A neutral Al-on-Ge antisite defect in Ni9AlGe2 [P4/mmm, tetragonal] (simulation box of 48 atoms) was studied in DFT (PBEsol) (remark: doubtful: two programs disagree under PBEsol), where its total magnetic moment per cell equals 3.691 μB.